Simulation summary

Within optB88-vdW, MnZnY2O6 [C2/m, monoclinic] (treated as non-magnetic) (remark: doubtful: it includes the strain energy of another functional's geometry) is found to have an energy relative to the ferromagnetic start of 1583 meV per Mn atom.
wolframite NbInO4 (+1.5% strain along [010], no Poisson relaxation) was studied in HSE06 hybrid DFT, where its theoretical band gap equals 4.7 eV.